Calculated properties

## KSiBO4 [P31c]
r2SCAN results
mean atomic volume: 11.6 Å³ per atom

## (111) face of diamond strained by −1% with two-thirds of its sites occupied by fluorine and one-third by hydrogen
PBEsol results
remark: counted from the hydrogen-terminated face
change in surface stress: -1.14 N/m

## monoclinic WSb2O6 [P21/c]
r2SCAN results
net magnetic moment μ: 0.00 Bohr magnetons per atom

## BaPtGa [P213]
r2SCAN+rVV10 results
mean atomic volume: 26.6 Å³ per atom

## orthorhombic BaNiN [Pnma], (100) surface plane
r2SCAN results
ionization potential (IP): 1.33 eV

## As-doped (10^17.4 cm⁻³) CdTe alloyed with 25% ZnTe and grown at 420 °C with an anion share of 0.2
VASP (PBEsol) results
remark: in holes, at the solubility limit
log10 of the maximum achievable doping in cm⁻³: 18.86

## cubic perovskite KMgCl3
r2SCAN+rVV10 results
theoretical Eg (direct): 5.83 eV

## cubic LuPt2In [Fm-3m]
r2SCAN results
net magnetic moment μ: 0.00 Bohr magnetons per atom